* TiTaV2Ge2 (P4mm): PBEsol E_f -0.5 eV per atom
* LaRh2Si2N (I4/mmm): PBEsol E_f -1.2 eV per atom